* monoclinic ZrO2 (P21/c), C on O's site next to N on O's site, charge +2, spin 1/2, on the O site with 3 Zr at a mean 2.09 Å and the O site with 3 Zr at a mean 2.09 Å, about C1 symmetry, nucleus: Zr with 6 O at 2.04 to 2.29 Å and 1 C at 2.41 Å, 2.41 Å from the atom with the most spin: HSE06 hybrid DFT (remark: hardly checked against measurements for such a metal; much of the isotropic part may be the PAW potential's error; the isotropic part is numerically unsure by about 3 MHz; the orbital term is left out, and may be large; the isotropic part lacks core polarization) ⁹¹Zr Fermi contact term A_iso -23.6 MHz